Relaxed structures from a DFT study of interstitial H near the interface of amorphous Al2O3 on amorphous SiO2

They can include metastable forms and reference structures, such as a clean host or a free molecule. Learned potentials proposed many of the starting structures, and made any amorphous part.

A periodic cell (Al52HO148Si35, charge -1), relaxed in r2SCAN:
236
Lattice="11 0 0 0 11 0 0 0 24.3453" pbc="T T T"
Al 2.432 8.666 0.078
Al 5.381 0.974 0.182
Al 2.574 2.928 0.168
Si 7.193 7.421 0.207
O 3.021 6.162 0.339
O 4.246 8.656 0.282
O 1.108 1.986 0.392
Si 8.935 5.167 0.447
O 4.133 2.165 0.535
Al 6.013 4.93 0.687
O 2.566 10.355 0.707
Al 1.054 0.253 0.816
Al 10.585 2.848 0.873
O 8.18 8.403 1.126
O 9.479 1.599 1.181
O 7.68 4.381 1.17
O 6.207 6.62 1.222
Al 9.913 7.779 1.218
O 9.596 6.068 1.676
O 1.964 8.032 1.677
O 5.201 0.211 1.792
O 2.678 3.671 1.814
Al 4.216 9.733 1.817
Al 2.514 6.377 1.998
O 5.462 4.107 2.114
Al 4.219 2.936 2.211
O 10.99 3.617 2.42
O 0.712 10.89 2.54
Al 8.519 1.335 2.551
O 10.604 8.557 2.573
O 5.704 8.701 2.635
Al 7.436 9.181 2.636
O 7.539 10.895 2.78
Al 1.364 9.213 2.888
Al 7.116 4.144 3.038
Al 10.351 5.179 3.039
O 1.312 5.6 3.079
O 7.105 2.301 3.167
Al 1.581 3.715 3.233
Al 5.943 0.886 3.318
O 3.749 6.593 3.325
O 3.159 9.802 3.251
Al 5.497 7.076 3.442
O 4.442 2.002 3.687
O 8.778 4.4 3.698
Al 0.339 0.899 3.935
O 9.629 1.394 3.932
O 8.362 8.343 3.862
O 1.668 2.029 3.95
O 6.379 5.561 4.02
Al 10.225 8.033 4.28
O 10.128 6.304 4.356
O 2.834 4.084 4.472
O 1.004 8.565 4.514
O 5.528 10.82 4.709
Al 2.943 5.799 4.787
Al 3.86 10.236 4.795
Al 3.166 2.336 5.021
O 5.961 7.774 5.185
Al 9.012 5.236 5.338
Al 9.367 2.397 5.368
O 10.839 3.317 5.424
O 0.23 10.907 5.446
Al 7.8 8.262 5.532
O 2.984 0.517 5.657
O 3.531 8.75 5.707
O 4.3 5.84 5.91
Al 6.145 5.969 5.853
O 7.96 10.056 5.904
O 8.268 3.633 6.027
Al 1.837 8.323 6.004
O 7.923 6.511 6.099
O 1.87 6.577 6.142
O 9.775 8.408 6.075
Al 6.468 10.927 6.253
Al 9.654 10.408 6.371
Al 1.551 0.145 6.603
O 9.425 1.23 6.684
O 6.457 1.543 6.748
O 3.444 2.967 6.723
O 10.161 5.461 6.727
Al 4.798 8.149 6.818
O 5.98 4.49 6.944
Al 10.88 3.925 7.03
Al 7.022 3.094 7.137
O 5.775 9.608 7.162
Al 4.24 4.571 7.29
O 1.596 9.508 7.363
H 5.802 6.986 7.463
Al 9.643 6.899 7.583
O 1.185 1.449 7.708
O 1.437 4.231 7.704
Al 1.719 5.945 7.846
O 10.017 10.47 8.137
Al 10.409 1.295 8.295
Al 2.414 2.808 8.252
O 10.021 3.091 8.365
O 3.411 5.869 8.368
O 0.321 6.947 8.448
O 8.641 8.106 8.506
O 3.947 8.737 8.475
O 8.585 5.685 8.757
O 7.269 3.288 8.943
Al 5.609 9.525 8.941
O 4.159 3.635 8.997
Al 2.394 9.353 8.985
Al 8.83 9.702 9.179
O 7.228 10.4 9.239
Al 8.884 4.041 9.338
Al 7.603 6.995 9.41
O 4.961 0.07 9.642
Al 5.749 3.65 9.822
O 6.145 7.973 9.781
O 1.835 2.713 9.941
O 2.343 10.831 9.948
Al 3.623 5.318 10.137
O 10.74 1.008 10.151
O 1.64 5.441 10.198
Al 0.579 6.875 10.215
O 1.824 8.183 10.282
Al 6.575 0.618 10.436
O 5.542 5.288 10.398
Al 1.489 1.21 10.788
O 9.408 9.849 10.797
O 8.193 1.211 10.885
O 9.714 4.137 10.882
O 5.819 2.384 11.076
O 7.709 6.695 11.15
Al 3.943 10.796 11.059
Si 9.549 0.395 11.17
O 3.918 6.835 11.156
O 10.254 7.24 11.204
Al 1.414 3.938 11.276
Al 5.779 6.952 11.275
Si 2.842 7.96 11.611
O 3.232 4.128 11.675
O 3.598 9.305 11.868
O 5.733 10.886 11.884
O 3.015 0.962 12.031
Si 8.979 7.042 12.145
O 0.853 2.323 12.186
O 7.516 3.95 12.204
Si 9.096 4.262 12.377
Si 6.357 2.929 12.563
O 0.83 4.902 12.646
O 10.075 0.589 12.691
O 1.905 7.357 12.766
O 5.947 7.692 12.867
O 9.185 5.718 13.054
O 8.523 8.227 13.142
Si 10.691 1.966 13.299
O 5.238 3.835 13.31
Si 3.632 4.005 13.262
Si 6.019 0.21 13.445
O 9.64 3.159 13.397
O 6.785 1.655 13.469
Si 1.58 5.961 13.568
Si 3.17 1.083 13.662
Si 7.039 8.383 13.819
O 3.039 2.665 13.986
O 3.022 5.296 14.033
O 4.583 0.471 14.14
O 6.817 9.991 14.095
O 2.064 0.191 14.421
O 0.072 1.702 14.841
O 0.652 6.397 14.797
O 7.067 7.732 15.302
Si 1.014 0.624 15.578
Si 10.993 6.511 16.244
O 0.217 10.364 16.156
O 9.816 5.424 16.502
O 10.354 7.981 16.49
O 1.806 1.311 16.785
Si 6.892 7.839 16.895
O 1.164 6.271 17.321
O 5.429 7.26 17.274
Si 10.703 9.337 17.292
O 7.107 9.419 17.345
O 7.834 6.741 17.623
O 8.192 1.189 17.66
O 1.723 3.722 17.687
Si 8.872 5.527 17.825
O 3.228 8.278 17.932
O 8.224 4.023 18.027
Si 1.886 2.187 18.118
O 9.465 9.965 18.096
Si 7.987 10.585 18.12
Si 1.884 5.212 18.283
O 3.446 5.645 18.286
Si 4.242 7.069 18.321
O 0.761 9.014 18.453
Si 8.058 2.522 18.655
O 3.331 1.955 18.817
Si 2.251 8.965 19.012
O 9.791 6.071 19.053
O 0.782 1.672 19.211
O 6.579 2.291 19.306
O 2.724 10.464 19.281
O 7.314 10.753 19.593
O 1.146 5.194 19.735
Si 3.383 0.771 19.928
O 9.115 2.427 19.903
O 4.741 7.212 19.868
Si 6.399 0.949 20.223
O 4.884 0.447 20.292
Si 10.721 5.721 20.339
O 2.364 8.065 20.354
Si 0.849 1.396 20.828
O 9.758 4.7 21.135
Si 3.707 7.516 21.097
O 2.435 1.218 21.185
O 0.014 0.124 21.338
Si 9.642 3.124 21.288
O 0.085 6.817 21.433
O 0.162 2.636 21.59
O 6.755 1.291 21.723
O 3.446 6.234 22.021
O 4.368 8.704 21.966
O 10.039 8.969 22.196
O 8.665 2.779 22.518
Si 10.217 10.505 22.627
Si 0.138 7.861 22.655
O 8.775 0.18 22.865
Si 7.804 1.466 22.926
O 1.647 8.38 22.935
O 2.622 4.026 23.221
Si 5.119 9.141 23.302
Si 3.545 5.336 23.372
O 6.521 8.332 23.429
O 5.221 10.709 23.386
O 5.096 4.907 23.606
O 8.131 6.263 23.864
O 0.018 10.521 24.015
O 10.65 7.347 24.098
O 6.94 1.674 24.263
O 10.061 4.204 24.252

A periodic cell (Al52HO148Si35, charge +1), relaxed in r2SCAN:
236
Lattice="11 0 0 0 11 0 0 0 24.3453" pbc="T T T"
Al 2.388 8.405 0.018
Al 5.357 1.032 0.074
Al 2.507 2.93 0.12
O 2.892 6.36 0.184
Si 7.142 7.451 0.233
O 4.189 8.735 0.323
O 1.059 1.97 0.357
Si 8.922 5.187 0.4
O 4.09 2.197 0.487
Al 6.026 4.848 0.567
O 2.351 10.309 0.571
Al 0.848 0.234 0.742
Al 10.54 2.839 0.832
O 7.676 4.378 1.135
O 9.49 1.547 1.174
O 6.083 6.576 1.165
Al 9.875 7.784 1.2
O 8.114 8.332 1.238
Al 3.817 10.056 1.547
O 9.559 6.066 1.647
O 5.144 0.206 1.676
O 1.875 8.002 1.679
O 2.647 3.741 1.75
Al 2.404 6.324 1.92
Al 4.188 2.995 2.149
O 5.458 4.154 2.07
O 10.935 3.568 2.397
O 0.622 10.88 2.502
Al 8.539 1.287 2.551
O 10.531 8.549 2.58
O 7.52 10.858 2.742
Al 7.44 9.114 2.815
Al 1.271 9.207 2.843
Al 5.458 6.787 2.902
Al 7.157 4.134 2.983
Al 10.339 5.173 2.985
O 1.213 5.56 2.969
O 5.844 8.465 2.99
O 7.11 2.296 3.063
O 3.077 9.893 3.134
Al 5.943 0.896 3.159
Al 1.537 3.703 3.187
O 3.711 6.451 3.175
O 4.431 2.018 3.59
O 8.781 4.396 3.702
Al 0.337 0.892 3.914
O 1.676 2.012 3.885
O 6.388 5.636 3.941
O 9.612 1.371 3.975
O 8.417 8.437 4.098
O 10.175 6.297 4.321
Al 10.215 8.023 4.306
O 2.79 4.083 4.433
O 0.993 8.568 4.496
Al 3.884 10.318 4.619
O 5.571 10.864 4.567
Al 3.056 5.77 4.762
Al 3.184 2.357 4.967
Al 9.15 5.22 5.342
Al 9.441 2.395 5.415
O 10.925 3.305 5.436
O 0.27 10.9 5.458
O 3.027 0.548 5.574
O 3.574 8.828 5.57
O 4.426 5.727 5.829
Al 6.236 5.972 5.764
Al 7.92 8.238 5.805
Al 1.893 8.337 5.941
Al 6.55 0.123 6.048
O 8.017 6.415 6.018
O 8.434 3.685 6.095
O 2.034 6.607 6.137
O 7.969 10.062 6.122
O 6.139 7.779 6.232
O 9.857 8.37 6.198
Al 9.706 10.437 6.434
O 6.604 1.734 6.519
Al 1.634 0.158 6.563
O 9.518 1.238 6.738
O 3.558 2.965 6.691
O 10.341 5.505 6.711
Al 4.759 8.633 6.821
Al 0.01 3.946 7.037
Al 7.141 3.211 7.147
O 6.126 4.641 7.061
O 5.481 10.222 7.067
Al 4.357 4.56 7.268
O 1.747 9.511 7.35
Al 9.865 6.937 7.593
O 1.298 1.43 7.711
O 1.591 4.253 7.691
Al 1.888 5.966 7.855
O 10.051 10.461 8.198
Al 10.528 1.287 8.328
Al 2.528 2.799 8.251
O 10.183 3.086 8.393
O 3.608 5.922 8.38
O 0.496 6.983 8.462
O 8.71 8.069 8.519
O 4.125 8.902 8.54
O 8.796 5.605 8.754
Al 5.525 10.098 8.78
O 7.358 3.257 8.961
O 4.245 3.628 8.998
H 5.339 7.196 9.047
Al 2.446 9.393 9.022
Al 8.835 9.683 9.209
Al 9.009 3.963 9.37
Al 7.8 6.85 9.388
O 7.169 10.311 9.354
O 6.127 7.499 9.522
O 4.999 0.448 9.719
O 1.925 2.715 9.944
Al 5.83 3.577 9.853
O 2.454 10.856 9.974
O 10.862 0.973 10.17
Al 3.711 5.248 10.186
O 1.774 5.429 10.168
Al 0.716 6.869 10.241
O 1.975 8.172 10.269
O 5.619 5.156 10.534
Al 6.666 0.71 10.571
Al 1.58 1.232 10.83
O 8.32 1.24 10.806
O 9.424 9.856 10.818
O 9.752 4.106 10.935
O 4.048 6.808 11.147
O 7.801 6.794 11.13
Al 4.027 10.87 11.125
Si 9.646 0.397 11.172
O 5.956 2.413 11.177
O 10.348 7.274 11.163
Al 1.489 3.937 11.289
Al 5.905 6.776 11.357
Si 2.994 7.956 11.609
O 3.295 4.106 11.72
O 3.767 9.302 11.798
O 5.801 10.909 11.927
O 3.047 0.96 12.098
Si 9.095 7.107 12.146
O 0.91 2.354 12.196
O 7.581 4.02 12.355
Si 9.176 4.296 12.44
O 0.884 4.978 12.584
O 10.124 0.626 12.695
Si 6.432 2.978 12.68
O 2.026 7.379 12.745
O 6.052 7.666 12.852
O 9.281 5.781 13.04
O 8.608 8.277 13.137
Si 10.757 1.99 13.326
Si 3.667 4.001 13.325
O 5.275 3.847 13.396
Si 6.082 0.223 13.506
O 6.864 1.661 13.524
O 9.739 3.207 13.457
Si 1.624 5.999 13.562
Si 3.21 1.082 13.738
Si 7.122 8.382 13.83
O 3.07 2.665 14.042
O 3.037 5.302 14.057
O 6.87 9.982 14.109
O 4.641 0.486 14.178
O 2.118 0.165 14.471
O 0.652 6.458 14.741
O 0.143 1.699 14.851
O 7.132 7.713 15.29
Si 1.048 0.606 15.616
Si 10.973 6.529 16.196
O 0.214 10.366 16.165
O 9.791 5.438 16.417
O 10.323 7.99 16.451
O 1.837 1.302 16.812
Si 6.895 7.83 16.882
O 5.411 7.278 17.207
O 1.151 6.27 17.256
Si 10.678 9.327 17.285
O 7.099 9.409 17.331
O 8.177 1.169 17.616
O 7.806 6.713 17.612
O 1.705 3.733 17.655
Si 8.86 5.504 17.757
O 8.221 3.998 17.947
O 3.214 8.305 17.891
Si 1.871 2.212 18.127
O 9.448 9.955 18.099
Si 7.972 10.579 18.108
Si 1.878 5.229 18.235
O 3.438 5.67 18.235
Si 4.231 7.095 18.263
O 0.731 8.971 18.437
Si 8.028 2.51 18.593
O 3.303 2.005 18.858
O 9.796 6.035 18.973
Si 2.228 8.985 18.97
O 0.748 1.695 19.201
O 6.534 2.287 19.215
O 2.659 10.501 19.213
O 7.294 10.772 19.579
O 1.159 5.229 19.697
O 4.739 7.248 19.813
Si 3.341 0.771 19.912
O 9.064 2.423 19.863
O 4.844 0.407 20.236
Si 6.341 0.966 20.156
Si 10.713 5.723 20.27
O 2.361 8.111 20.328
Si 0.803 1.365 20.807
Si 3.694 7.517 21.03
O 9.771 4.693 21.079
O 2.387 1.179 21.183
Si 9.611 3.125 21.233
O 10.961 0.083 21.288
O 0.021 6.837 21.364
O 0.102 2.587 21.592
O 6.633 1.39 21.661
O 3.392 6.203 21.904
O 4.337 8.628 22.013
O 9.9 8.951 22.136
O 8.607 2.835 22.463
Si 10.088 10.494 22.537
Si 0.024 7.867 22.59
O 8.656 0.213 22.718
Si 7.731 1.525 22.82
O 1.526 8.38 22.896
O 2.496 4.088 23.231
Si 3.443 5.378 23.286
Si 5.059 9.176 23.312
O 5.104 10.75 23.322
O 6.483 8.414 23.507
O 4.972 4.923 23.597
O 8.014 6.258 23.87
O 10.524 7.336 24.041
O 10.802 10.501 23.973
O 6.901 1.744 24.19
O 10.036 4.209 24.216

A periodic cell (Al52HO148Si35, charge +1), relaxed in r2SCAN:
236
Lattice="11 0 0 0 11 0 0 0 24.3453" pbc="T T T"
Al 2.328 8.447 0.019
Al 5.332 1.015 0.105
Al 2.436 2.883 0.09
O 2.839 6.316 0.178
Si 7.082 7.393 0.275
O 4.13 8.73 0.337
O 0.971 1.951 0.372
O 4.006 2.13 0.477
Si 8.861 5.14 0.481
Al 5.961 4.777 0.586
O 2.303 10.317 0.579
Al 0.784 0.217 0.763
Al 10.459 2.803 0.892
O 9.423 1.502 1.242
O 7.61 4.337 1.199
O 6.008 6.51 1.172
Al 9.805 7.723 1.238
O 8.054 8.278 1.272
O 1.764 7.984 1.64
Al 3.769 10.046 1.57
O 5.112 0.176 1.695
O 2.544 3.663 1.725
O 9.501 6.014 1.739
Al 2.307 6.314 1.894
O 5.36 4.066 2.055
Al 4.087 2.922 2.152
O 10.826 3.552 2.457
O 0.542 10.84 2.515
Al 8.445 1.249 2.608
O 10.451 8.48 2.624
O 7.475 10.791 2.831
Al 5.367 6.738 2.899
Al 7.387 9.041 2.867
Al 1.191 9.16 2.853
O 6.998 2.24 3.045
Al 7.043 4.073 3.026
O 1.155 5.542 3.006
O 5.784 8.404 2.97
Al 10.208 5.106 3.126
O 3.616 6.438 3.131
O 2.99 9.831 3.126
Al 5.858 0.833 3.233
Al 1.457 3.681 3.157
O 4.299 1.919 3.585
O 8.643 4.328 3.823
Al 0.196 0.826 3.933
O 6.231 5.538 3.922
O 9.514 1.392 4.036
O 1.46 2.029 3.989
O 8.348 8.267 4.117
O 2.764 4.018 4.337
Al 10.158 7.909 4.336
O 10.165 6.164 4.542
O 0.941 8.489 4.48
O 5.456 10.695 4.547
Al 3.78 10.207 4.634
Al 2.918 5.72 4.671
Al 3.042 2.284 4.932
O 0.164 10.815 5.438
O 2.918 0.475 5.542
Al 9.243 2.339 5.519
Al 9.077 5.057 5.525
O 10.565 3.549 5.639
O 3.483 8.724 5.575
Al 6.095 5.843 5.749
O 4.265 5.669 5.788
Al 7.767 8.064 5.813
Al 1.811 8.273 5.939
O 6.681 1.592 5.997
O 7.851 6.261 5.954
Al 6.483 10.913 6.011
O 1.849 6.511 6.057
O 7.917 9.889 6.093
O 5.998 7.655 6.173
O 9.89 8.336 6.167
O 8.285 3.588 6.353
Al 1.528 0.094 6.53
Al 9.625 10.322 6.465
O 3.281 2.935 6.629
O 9.481 1.131 6.777
Al 4.66 8.511 6.857
O 5.899 4.398 6.999
Al 6.863 2.914 7.063
O 5.439 10.072 7.096
Al 4.139 4.491 7.174
O 9.861 5.492 7.278
O 1.634 9.474 7.323
Al 10.609 3.899 7.36
Al 9.925 7.23 7.6
O 1.176 1.331 7.718
Al 1.739 5.903 7.741
O 1.271 4.218 7.806
Al 2.279 2.756 8.213
O 9.993 10.297 8.24
O 3.413 5.853 8.292
Al 10.443 1.082 8.368
O 0.542 7.071 8.425
H 8.688 5.147 8.486
O 8.661 7.92 8.519
O 3.962 8.748 8.473
O 10.008 2.828 8.674
O 6.668 2.437 8.774
Al 5.656 9.874 8.839
O 3.837 3.553 8.895
O 7.306 10.696 8.929
Al 2.415 9.373 8.963
Al 8.61 9.519 9.188
O 8.33 4.779 9.33
O 4.975 0.353 9.566
Al 5.377 3.273 9.595
O 6.177 8.617 9.905
Al 6.686 0.965 10.05
O 1.777 2.616 9.962
O 5.538 4.984 10.043
O 2.472 10.781 10.006
Al 9.044 3.278 10.117
Al 3.663 5.344 10.066
O 10.893 0.76 10.25
Al 0.646 6.928 10.197
O 1.7 5.498 10.296
O 1.911 8.212 10.329
Al 7.167 5.369 10.492
O 8.463 1.561 10.593
O 9.037 9.937 10.85
Al 1.609 1.118 10.874
Al 4.172 10.849 11.041
Si 9.556 0.399 11.142
O 5.705 2.409 11.086
O 10.391 4.021 11.106
O 4.149 6.827 11.111
O 10.218 7.206 11.108
Al 1.41 3.884 11.178
O 7.502 6.828 11.337
Al 5.718 7.981 11.396
O 7.685 3.958 11.529
Si 3.009 7.927 11.535
O 3.253 4.153 11.629
O 6.049 0.014 11.719
O 3.987 9.188 11.681
O 3.158 0.882 12.071
Si 8.951 7.123 12.109
O 0.972 2.208 12.313
Si 6.511 3.122 12.326
O 9.884 0.7 12.692
Si 10.218 4.548 12.663
O 2.087 7.375 12.744
O 0.85 4.954 12.783
O 9.264 5.768 12.989
O 5.482 4.152 13.064
O 6.045 8.222 13.061
Si 3.85 4.086 13.156
O 8.692 8.29 13.174
Si 6.355 0.414 13.272
O 7.028 1.923 13.268
Si 10.748 1.891 13.374
O 9.901 3.271 13.565
Si 3.454 1.123 13.675
Si 1.755 6.066 13.657
O 3.417 2.726 13.919
Si 7.293 8.715 13.926
O 4.914 0.537 14.01
O 3.15 5.313 13.984
O 7.286 10.352 14.037
O 2.392 0.289 14.541
O 0.758 6.488 14.812
O 0.134 1.466 14.857
O 7.251 8.029 15.374
Si 1.234 0.586 15.642
O 0.572 10.252 16.209
Si 0.023 6.579 16.264
O 9.833 5.492 16.429
O 10.368 8.038 16.475
O 1.868 1.426 16.825
Si 6.946 7.963 16.954
O 5.461 7.377 17.236
O 1.194 6.318 17.315
Si 10.781 9.365 17.307
O 7.129 9.506 17.486
O 8.185 1.279 17.616
O 7.859 6.799 17.609
O 1.726 3.79 17.734
Si 8.879 5.564 17.767
O 8.201 4.08 17.941
O 3.219 8.332 17.921
O 9.543 10.128 17.975
Si 8.049 10.701 18.143
Si 1.885 2.262 18.187
O 3.491 5.714 18.247
Si 1.928 5.283 18.302
Si 4.274 7.15 18.288
O 0.711 8.944 18.541
Si 8.019 2.6 18.608
O 3.31 2.033 18.917
O 9.826 6.044 18.989
Si 2.233 8.988 19.019
O 0.755 1.708 19.231
O 6.527 2.359 19.228
O 2.654 10.514 19.226
O 7.42 10.905 19.639
O 1.204 5.302 19.756
O 4.768 7.281 19.841
Si 3.356 0.77 19.938
O 9.068 2.51 19.862
O 4.879 0.399 20.187
Si 6.356 1.03 20.169
Si 10.733 5.758 20.303
O 2.378 8.102 20.358
Si 0.797 1.347 20.836
O 9.825 4.715 21.122
Si 3.708 7.507 21.061
O 2.386 1.153 21.21
O 10.938 0.066 21.293
Si 9.616 3.151 21.261
O 10.981 6.902 21.369
O 0.088 2.564 21.622
O 6.57 1.47 21.679
O 3.397 6.184 21.911
O 4.308 8.634 22.043
O 9.814 8.964 22.173
O 8.576 2.874 22.463
Si 10.031 10.511 22.544
Si 10.949 7.888 22.63
O 8.615 0.266 22.695
Si 7.685 1.573 22.83
O 1.451 8.407 22.912
O 2.456 4.053 23.206
Si 3.408 5.341 23.291
Si 5.04 9.156 23.349
O 5.136 10.727 23.344
O 6.437 8.351 23.534
O 4.932 4.866 23.595
O 7.979 6.208 23.927
O 10.742 10.512 23.977
O 10.456 7.318 24.066
O 6.855 1.78 24.199
O 9.972 4.173 24.273

A periodic cell (Al52HO148Si35, net moment 1 μB), relaxed in r2SCAN:
236
Lattice="11 0 0 0 11 0 0 0 24.3453" pbc="T T T"
Al 2.351 8.461 0.042
Al 5.37 1.01 0.13
Al 2.475 2.88 0.136
O 2.88 6.313 0.221
Si 7.106 7.398 0.281
O 1.004 1.949 0.377
O 4.154 8.734 0.36
O 4.056 2.137 0.503
Si 8.879 5.14 0.476
Al 5.978 4.794 0.602
O 2.333 10.329 0.6
Al 0.804 0.224 0.794
Al 10.492 2.801 0.902
O 9.471 1.484 1.248
O 7.625 4.34 1.192
O 6.037 6.523 1.193
Al 9.842 7.724 1.242
O 8.088 8.29 1.264
Al 3.801 10.06 1.589
O 5.146 0.191 1.733
O 9.521 6.016 1.729
O 1.818 8.004 1.67
O 2.587 3.627 1.782
Al 2.345 6.333 1.937
O 5.384 4.093 2.079
Al 4.142 2.915 2.185
O 10.863 3.528 2.472
Al 8.492 1.256 2.62
O 10.506 8.484 2.619
O 0.584 10.864 2.55
O 7.511 10.804 2.84
Al 5.401 6.736 2.937
Al 7.426 9.057 2.852
Al 1.237 9.182 2.88
O 7.041 2.255 3.022
Al 7.085 4.088 3.033
O 1.152 5.534 2.954
O 5.834 8.402 2.995
Al 10.246 5.107 3.111
O 3.033 9.852 3.15
Al 1.49 3.694 3.201
O 3.644 6.444 3.192
Al 5.912 0.849 3.284
O 4.367 1.956 3.644
O 8.682 4.354 3.796
Al 0.244 0.865 3.968
O 1.524 2.047 4.039
O 6.282 5.544 3.951
O 9.547 1.389 4.056
O 8.412 8.302 4.091
Al 10.218 7.913 4.336
O 2.758 4.058 4.419
O 10.209 6.175 4.522
O 0.986 8.502 4.503
O 5.504 10.688 4.582
Al 3.824 10.223 4.66
Al 2.996 5.744 4.778
Al 3.109 2.329 5.008
Al 9.205 2.338 5.538
Al 9.136 5.054 5.531
O 0.239 10.845 5.462
O 2.996 0.503 5.57
O 10.554 3.553 5.606
O 3.53 8.739 5.593
O 4.365 5.662 5.836
Al 6.178 5.839 5.796
Al 7.8 8.089 5.751
O 6.862 1.56 5.882
O 7.933 6.307 5.946
Al 1.854 8.295 5.979
Al 6.535 10.897 6.05
O 1.924 6.543 6.117
O 7.988 9.888 6.118
O 6.054 7.662 6.187
O 9.939 8.354 6.18
O 8.245 3.618 6.297
Al 9.701 10.358 6.451
Al 1.611 0.13 6.564
O 3.458 2.944 6.707
O 9.532 1.149 6.794
Al 4.692 8.503 6.883
Al 6.85 2.866 7.028
O 5.997 4.442 7.09
O 9.985 5.52 7.22
O 5.545 10.021 7.156
Al 10.774 3.958 7.297
Al 4.236 4.546 7.294
O 1.684 9.51 7.338
Al 10.041 7.223 7.57
O 1.287 1.396 7.719
O 1.438 4.236 7.719
Al 1.829 5.941 7.865
O 10.11 10.351 8.223
Al 10.572 1.16 8.348
Al 2.459 2.821 8.305
O 3.515 5.947 8.308
O 0.598 7.145 8.434
O 3.972 8.78 8.493
O 6.424 2.24 8.606
O 10.132 2.904 8.569
O 8.795 8.025 8.589
H 7.896 4.972 8.805
Al 5.639 9.714 8.932
O 4.078 3.707 9.009
Al 2.422 9.42 9.017
O 7.266 10.536 9.112
Al 8.798 9.707 9.224
Al 7.482 7.027 9.255
O 7.758 4.173 9.382
O 4.91 0.194 9.553
Al 5.898 3.727 9.585
O 6.161 8.123 9.693
Al 9.096 3.201 9.95
Al 6.528 1.02 9.996
O 1.81 2.737 9.984
O 2.402 10.872 9.993
Al 3.686 5.318 10.117
O 1.698 5.487 10.133
O 10.892 0.915 10.228
Al 0.731 6.966 10.234
O 5.553 5.363 10.275
O 1.917 8.288 10.357
O 8.447 1.579 10.468
Al 1.612 1.238 10.886
O 9.194 10.016 10.876
O 5.995 2.63 11.018
O 7.77 6.736 10.996
Si 9.568 0.528 11.14
O 10.17 4.01 11.096
O 3.966 6.882 11.137
O 10.297 7.328 11.055
Al 4.085 10.892 11.064
Al 5.808 6.996 11.188
Al 1.381 3.996 11.277
O 5.906 0.131 11.679
O 3.264 4.19 11.656
Si 2.974 8.056 11.65
O 3.785 9.38 11.859
O 3.134 1.046 12.027
Si 9.02 7.124 12.007
O 7.879 3.927 12.192
O 0.935 2.275 12.32
Si 6.535 3.109 12.494
Si 9.414 4.353 12.539
O 0.936 5.034 12.643
O 9.816 0.865 12.684
O 2.026 7.478 12.813
O 6.021 7.749 12.756
O 9.327 5.873 12.989
O 8.575 8.286 13.025
Si 3.791 4.121 13.205
O 5.423 4.07 13.189
Si 6.18 0.346 13.263
O 6.915 1.802 13.38
Si 10.733 2.006 13.407
Si 1.713 6.059 13.584
Si 3.342 1.186 13.655
O 9.926 3.367 13.686
Si 7.096 8.474 13.703
O 6.945 10.095 13.894
O 4.76 0.529 14.021
O 3.288 2.77 13.975
O 3.158 5.389 14.006
O 2.261 0.3 14.452
O 0.754 6.454 14.801
O 0.056 1.485 14.883
O 7.051 7.85 15.2
Si 1.161 0.573 15.606
Si 0.023 6.532 16.216
O 0.525 10.226 16.18
O 9.851 5.428 16.432
O 10.344 7.985 16.465
O 1.839 1.373 16.804
Si 6.898 7.894 16.802
O 5.431 7.353 17.24
O 1.174 6.307 17.314
Si 10.759 9.317 17.274
O 7.151 9.457 17.281
O 7.831 6.754 17.478
O 8.171 1.239 17.561
O 1.738 3.766 17.713
Si 8.863 5.544 17.725
O 8.193 4.052 17.936
O 3.213 8.335 17.942
O 9.524 10.081 17.954
Si 8.02 10.639 18.029
Si 1.885 2.233 18.145
Si 1.902 5.264 18.282
O 3.463 5.708 18.281
Si 4.255 7.139 18.297
O 0.694 8.925 18.522
Si 8.019 2.554 18.565
O 3.318 1.992 18.862
O 9.757 6.078 18.978
Si 2.204 8.973 19.027
O 0.768 1.702 19.221
O 6.535 2.302 19.207
O 2.609 10.498 19.274
O 7.35 10.799 19.514
O 1.144 5.266 19.724
O 9.071 2.449 19.821
Si 3.35 0.765 19.921
O 4.752 7.275 19.855
Si 6.36 0.952 20.113
O 4.864 0.37 20.176
Si 10.685 5.752 20.269
O 2.356 8.087 20.372
Si 0.821 1.37 20.828
O 9.761 4.7 21.064
Si 3.693 7.503 21.073
O 2.414 1.209 21.199
Si 9.598 3.132 21.208
O 0.009 0.073 21.332
O 10.974 6.853 21.38
O 6.634 1.333 21.631
O 0.079 2.583 21.591
O 3.393 6.183 21.939
O 4.305 8.628 22.06
O 9.875 8.96 22.165
O 8.562 2.855 22.414
Si 10.98 7.857 22.627
Si 10.098 10.498 22.565
O 8.686 0.254 22.724
Si 7.713 1.532 22.797
O 1.485 8.366 22.928
O 2.481 4.053 23.255
Si 3.427 5.347 23.322
Si 5.049 9.152 23.36
O 5.138 10.724 23.372
O 6.45 8.352 23.542
O 4.959 4.879 23.604
O 7.994 6.212 23.926
O 10.791 10.471 24.01
O 10.476 7.305 24.066
O 6.883 1.76 24.161
O 9.978 4.156 24.274
